First-principles data

crystal  space group  theory  p-type doping limit above the valence-band top [eV]  n-type doping limit below the conduction-band bottom [eV]  lower doping limit [eV]
Al₇Sb₂Te₈  C2  the study of doping limits (r2SCAN+rVV10, against HSE06's band edges)  1.02  0.74  0.74